Calculated properties

Q: What does HSE06 (relaxed in HSE06) give for F_O in low-density a-InGaZnO$_{4}$ (5.24 g/cm³) (at an O site with original Ga–O bonds of 1.86 and 1.90 Å and Zn–O bonds of 2.03 and 2.27 Å) (remark: a learned potential made the glass; not checked against measurements; one site in one model)?
A: The reaction energy ΔE for V_O (charge 0) + ½F$_{2}$ → filled site (charge +1) with E$_{F}$ at the conduction band minimum (negative if favourable) is -4.23 eV and the reaction energy ΔE for V_O (charge +2) + ½F$_{2}$ → filled site (charge +1) with E$_{F}$ at the conduction band minimum (negative if favourable) is -3.91 eV.